Simulation summary

- O impurity at the fcc Cu Σ9[1-10](111)/(-1-15) asymmetric tilt grain boundary, 1 solute atom per 1.00 nm²: r2SCAN (remark: this method missed its lab check) minimum segregation energy over all sites, relative to an interstitial site in bulk Cu (negative if bound) -0.83 eV